DFT results

[PW91] Hf4WSi5 (R-3m): formation energy = -0.37 eV per atom